HfErN2 [P63/mmc]; DFT-r2SCAN; density: 12.30 g/cm³; energy above competing phases: 95 meV/atom; states at Fermi level: 0.35 per eV per atom